At the HISS level, interstitial H in amorphous In-Ga-Zn oxide (In:Ga:Zn = 4:1:1) (174-atom sample no. 1, Fermi level at the conduction band minimum, against ½H2) (remark: a learned potential made the glass; not checked against measurements; includes a lasting rearrangement of the glass) shows a defect formation energy at the lowest-energy site (q = -1, OH beside two trapped electrons) of 0.16 eV. According to HSE06 (relaxed in HSE06), interstitial H in non-crystalline In-Zn oxide of metal ratio In:Zn = 1:2 (156-atom supercell, sample 5, E$_F$ at the CBM, referenced to ½H$_2$) (remark: a learned potential made the glass; not checked against measurements) has an E$_f$ at the most stable site (q = +1) of -1.26 eV and an E$_{form}$ at the most stable site (q = -1, hydride only for q = -1) of 1.00 eV. According to DD-PBE0, interstitial H in amorphous In-Ga-Zn-O with an In:Ga:Zn atomic ratio of 3:2:1 (174-atom supercell, sample 1, E$_F$ at the CBM, referenced to ½H$_2$) (remark: a learned potential made the glass; not checked against measurements) has an E$_f$ at the most stable site (q = +1) of -0.73 eV and an E$_{form}$ at the most stable site (q = -1, hydride only for q = -1) of 0.29 eV. According to r2SCAN meta-GGA, V_O in a-In-Ga-Zn-O (In:Ga:Zn = 1:1:2) (162-atom supercell, sample 7, E$_F$ at the CBM, referenced to ½O$_2$) (remark: a learned potential made the glass; not checked against measurements) has an E$_f$ at the most stable site (q = +2) of 2.24 eV and an E$_f$ at the most stable site (q = 0) of 2.75 eV. According to HSE06 (relaxed in HSE06), interstitial H in non-crystalline Ga-Zn oxide of metal ratio Ga:Zn = 2:1 (168-atom supercell, sample 6, E$_F$ at the CBM, referenced to ½H$_2$) (remark: a learned potential made the glass; not checked against measurements) has an E$_f$ at the most stable site (q = +1) of -0.22 eV and an E$_{form}$ at the most stable site (q = -1, hydride only for q = -1) of 0.43 eV. According to DD-PBE0, interstitial H in non-crystalline In-Zn oxide of metal ratio In:Zn = 5:1 (174-atom supercell, sample 3, E$_F$ at the CBM, referenced to ½H$_2$) (remark: a learned potential made the glass; not checked against measurements; includes a lasting rearrangement of the glass) has a defect formation energy at the lowest-energy site (q = -1, OH beside two trapped electrons) of -1.03 eV. At the DD-PBE0 level, interstitial H in amorphous In-Ga-Zn-O with an In:Ga:Zn atomic ratio of 2:2:1 (168-atom supercell, sample 6, E$_F$ at the CBM, referenced to ½H$_2$) (remark: a learned potential made the glass; not checked against measurements; includes a lasting rearrangement of the glass) shows a defect formation energy at the lowest-energy site (q = -1, OH beside two trapped electrons) of -0.34 eV. At the r2SCAN meta-GGA level, interstitial H in non-crystalline In-Ga oxide of metal ratio In:Ga = 1:1 (180-atom supercell, sample 8, E$_F$ at the CBM, referenced to ½H$_2$) (remark: a learned potential made the glass; not checked against measurements) shows an E$_f$ at the most stable site (q = +1) of -1.23 eV, an E$_{form}$ at the most stable site (q = -1, hydride only for q = -1) of 1.18 eV and a defect formation energy at the lowest-energy site (q = -1, OH beside two trapped electrons) of 1.01 eV.